Computed values

r²SCAN run on CaCoO2 in R-3m, (10-14) surface finished: surface energy γ = 0.78 J m⁻²
r2SCAN+rVV10 run on Li₄RhIrPd₈Ag₆In₁₂(1 1 0) surface in F4̄3m, cubic finished: surface energy γ = 1.11 J m⁻²